| Compound | Symmetry | Functional | Heat of formation [eV/atom] |
|---|---|---|---|
| Nb6HgIn | Pm-3 | DFT-PBEsol | 0.0 |
| LaTe$_{2}$O$_{5}$Cl | #2 | r2SCAN+rVV10 | -2.0 |
| OsCs$_{2}$O$_{5}$ | #62 | DFT-PBEsol | -1.4 |
| MnLiS$_{2}$ | #59 | DFT-r2SCAN | -1.2 |